DFT results

Within MS1, Hg3MgS4 (space group P-43m) is found to have a hole effective mass (harmonic mean over directions) of 0.252 m_e.
Li2KSbSe3S (space group Cm, #8) was studied in r²SCAN, where its hole effective mass (harmonic mean over directions) equals 1.301 m_e, its ω_max(Γ) of the simulation cell equals 366.7 cm^-1 and its energy of mixing ΔE_mix (reference states: KLi2SbSe4 and KLi2SbS4, both in space group I-42m) equals 2.286 meV/atom.
Within GGA-PBEsol, CdAg2ZrS4 (space group I-4) is found to have a hole effective mass (harmonic mean over directions) of 0.993 m_e.
ordered ZnSe0.25Te0.75 (space group Amm2, #38) was studied in TASK, where its hole effective mass (harmonic mean over directions) equals 0.292 m_e.
ZnGeSe2 (space group P3m1, #156) was studied in r²SCAN+rVV10, where its hole effective mass (harmonic mean over directions) equals 0.572 m_e.
NbTa3Na4O12 (space group Im-3m, #229) was studied in r²SCAN (remark: doubtful), where its hole effective mass (harmonic mean over directions) equals 1.601 m_e.
ZrCa6O8 (space group Fm-3m, #225) was studied in SCAN (remark: doubtful), where its hole effective mass (harmonic mean over directions) equals 1.440 m_e.
Hg2Tl2RbCsS4 (space group P2, #3) was studied in r²SCAN (remark: doubtful), where its hole effective mass (harmonic mean over directions) equals 0.944 m_e.